DFT results

According to r2SCAN meta-GGA, magnesium copper nickel fluoride (MgCuNiF6) (space group P-31c, trigonal) has a net magnetic moment μ of 0.3 μB/atom. At the BLYP level, titanium niobium silicide (TiNbSi4) (space group Amm2, orthorhombic) (remark: doubtful: it includes the strain energy of another functional's geometry) shows a formation energy per atom of -0.2 eV atom⁻¹. According to DFT (PBE), yttrium scandium indium nitride (YSc2InN4) (space group Cm, monoclinic) (uniaxial strain ε = +1.5% along [100]) (remark: doubtful) has a CBM effective mass of 0.41 m₀. According to DFT-LDA, hcp Au (space group P63/mmc) (remark: doubtful) has a DOS within ~0.2 eV of E_F of 0.299 states/eV per atom and a structural energy difference ΔE relative to the fcc phase of 14.45 meV per atom. At the DFT (PBE) level, intermetallic CaGa5 (space group F-43m, cubic) (under 1 GPa pressure) shows an atomic volume of 20 Å³ per atom. According to PBEsol+U, cubic perovskite potassium nickel trifluoride (-0.75% (001) biaxial strain) (remark: not the ground state) has a lowest q = 0 optical phonon frequency ν_opt (minus sign if imaginary) of 132.8 cm-1. At the SevenNet-l3i5 (machine-learned potential) level, spinel Sn3N4 (space group Fd-3m) shows a formation energy per atom of 0.2 eV atom⁻¹. According to PET-OMAD-S (machine-learned potential), vanadium tantalum niobium nitride (VTa2NbN4) (space group P3m1, trigonal) has an atomic volume of 12 Å³ per atom. At the PET-OMAD-S (machine-learned potential) level, SnCSi (space group P3m1, trigonal) shows an atomic volume of 18 Å³ per atom. According to WC, Al4PN3 (space group Cm, monoclinic) (remark: doubtful: the gap is so narrow that the bands may be inverted) has a harmonic average of the effective mass of holes over crystal directions of 0.387 m₀. According to SevenNet-l3i5 (machine-learned potential), aluminum indium gallium oxide (AlInGa2O6) (space group Cm, monoclinic) has a modulus of rigidity (Hill average) of 47.49 GPa, a Young's modulus (Voigt–Reuss–Hill average) of 122.6 GPa, a polycrystalline Poisson's ratio ν (Hill average) of 0.291, a polycrystalline longitudinal elastic wave velocity v_l of 5.502 km s⁻¹, a speed of sound (shear waves, polycrystal) of 2.986 km s⁻¹ and a Debye temperature derived from elastic moduli of 436.2 K. At the HSE06@PBE level, phenacite-type germanium nitride (uniaxial strain ε = +1% along [0001]) shows a computed lowest direct bandgap of 3.257 eV. At the DFT (PBE) level, neodymium cadmium cobalt germanide (Nd2CdCo4Ge4) (space group Cmcm, orthorhombic) shows a formation energy per atom of -0.5 eV atom⁻¹. At the r2SCAN meta-GGA level, intermetallic VMnFe4 (space group P-6m2, hexagonal) (+3% (0001) biaxial strain) (remark: doubtful) shows a maximum local spin moment of 3.574 μB. According to HSEsol, a sheet of As4Se4BrClI2 (+1.5% uniaxial strain along a shortest lattice vector) (remark: doubtful: the k-points may have missed a band edge, or a crossing of bands) has a computed bandgap of 1.8 eV. At the DFT (PBE) level, BaMgMoWO8 (space group I-4, tetragonal) shows a computed bandgap of 3.3 eV. According to DFT (PBE), cesium dichloroiodide (space group R-3m, rhombohedral) (under +4.5% shear between [0001] and [1-100]) has an elastic strain energy of 1.080 meV per atom and a shearing stress (τ) of 0.195 GPa. At the MACE-MPA-0 (machine-learned potential) level, SnSi2Ge3 (space group P3m1, trigonal) (uniaxial strain ε = -0.5% along [1-100]) shows an elastic strain energy of 0.165 meV per atom and an applied uniaxial stress (σ > 0 for tension) of -0.435 GPa. At the DFT (PBEsol) level, scandium bismuth ruthenium oxide (ScBi2RuO6) (space group R3, rhombohedral) shows a DOS within ~0.2 eV of E_F of 0.480 states/eV per atom, a spin polarisation of the electronic states near the Fermi level of -95.71 % and a maximum local spin moment of 0.747 μB. At the DFT (PBEsol) level, intermetallic MnFe2Co2 (space group Imm2, orthorhombic) (remark: doubtful) shows an a-axis lattice constant of 2.433 Å, a b lattice parameter of 3.453 Å, a cell length c of 12.23 Å, a density of 9.195 g/cm^3, an average nearest-neighbour interatomic distance of 2.427 Å and a smallest first-neighbour distance of cobalt of 2.418 Å. At the RPBE level, hcp cadmium (space group P6_3/mmc, hexagonal) (under 8 GPa pressure) shows a (ρλ)_ab of 12.96 10⁻¹⁶ Ω m² and a ρ_0 × λ (∥ c) of 10.10 10⁻¹⁶ Ω m². According to PET-MAD-S 1.6 (machine-learned potential), magnesium zinc oxide (MgZnO2) (space group P-3m1, trigonal) (uniaxial strain ε = +2.4% along [11-20]) (remark: without LO-TO splitting) has a highest optical phonon frequency at Γ of 662 cm-1. At the SevenNet-l3i5 (machine-learned potential) level, CdMnSeTe (space group Cm, monoclinic) shows a formation energy per atom of -0.4 eV atom⁻¹. According to MACE-MPA-0 (machine-learned potential), LaGe2TaO8 (space group I-4m2, tetragonal) has a bulk modulus B of 170 GPa. According to r2SCAN meta-GGA, a nanosheet of PtAsF (in-plane uniaxial ε = +3%, ⊥ shortest lattice translation) (remark: doubtful) has a conduction band minimum below the vacuum level of 4.2 eV. According to DFT (PBEsol), InAlPSb (space group P3m1, trigonal) (+0.75% (11-20) biaxial strain) has an atomic volume of 27 Å³ per atom. According to WC, niobium titanium silicide (NbTiSi2) (space group Cmmm, orthorhombic) has an atomic volume of 15 Å³ per atom. According to DFT-LDA, cubic zirconia (space group Fm-3m, cubic) has a harmonic average of the effective mass of holes over crystal directions of 0.709 m₀. At the HSEsol level, Na2H2OSe (space group Pm, monoclinic) (under 4 GPa pressure) shows a computed lowest direct bandgap of 3.969 eV. At the DFT (PBEsol) level, TlGaPAs (space group Pmm2, orthorhombic) (uniaxial strain ε = +2% along [001]) (remark: without LO-TO splitting) shows a highest optical phonon frequency at Γ of 309 cm-1. According to LAK, intermetallic Pt3Al4 (space group C2/m, monoclinic) has a computed bandgap of 0.0 eV. According to DFT (PBE), CaMgTa2N4 (space group I-4m2) (-2.25% biaxial strain in the (001) plane) has an a-axis lattice constant of 4.342 Å, a cell length c of 9.162 Å, a density of 9.273 g/cm^3, an average nearest-neighbour interatomic distance of 2.172 Å, a smallest first-neighbour distance of magnesium of 2.172 Å and a distance from Mg to its farthest first-shell neighbor of 2.330 Å.